Calculated properties

| Formula | Space group | Method | Result |
|---|---|---|---|
| Bi$_5$O$_7$(NO$_3$) | P2$_1$/c, No. 14 | HSE | theoretical least direct gap 3.98 eV; theoretical band gap with spin-orbit coupling 3.76 eV; theoretical least direct gap with spin-orbit coupling 3.83 eV |
| ordered Rb$_{1.5}$Na$_{0.5}$Se | Ibam, No. 72 | r2SCAN with spin–orbit coupling | valence spin splitting 0.00 meV; valence spin splitting coefficient α 0.00 eV Å; conduction spin splitting 0.00 meV; conduction spin splitting coefficient α 0.00 eV Å |